Calculated properties

Ta₃Ni₄Pt₂ in I4/mmm, #139
functional: r2SCAN
net spin moment: 0.0 μB per atom